At the rev-vdW-DF2 level, C2H4 adsorbed on Mo(321) shows a change in zero-point energy upon adsorption of -0.04 eV, a q_Bader(ads) of -0.92 e, an adsorption-induced work function shift Δφ for a surface area of 1.11 nm² per adsorbate of -0.24 eV and a harmonic ν_max of the adsorbate of 2683 1/cm.